With DFT (r2SCAN), we obtain for rhombohedral Sn2PSe (R-3m) a mean Bader charge on tin atoms of 0.91 e, a mean Bader charge on phosphorus atoms of -0.98 e and a mean Bader charge on selenium atoms of -0.84 e.
Calculations on ZnGeP (C2/m) with r2SCAN with spin–orbit coupling yield a r2SCAN band gap with spin-orbit coupling of 0.08 eV.
With DFT (r2SCAN), we obtain for monoclinic TiV3Ga2 (C2/m) a V/N of 14.5 Å3/atom.
Calculations on triclinic C6H14CuN4O12 (P-1) with r2SCAN+rVV10 shifted to the HSE06 gap yield a n_∞ of 1.59, an electronic dielectric constant of 2.53, a refractive index at 589 nm of 1.61, a double refraction at long wavelengths of 0.297, a birefringence value (Δn) at λ = 589 nm of 0.312 and an Abbe number of 57.